With DFT (LDA), we obtain for a 2D sheet of TaS2 (tantalum(IV) sulfide) (2L, θ = 180°, S-over-hollow registry) a density of states within about 0.2 eV of the Fermi energy of 0.744 states/eV per atom.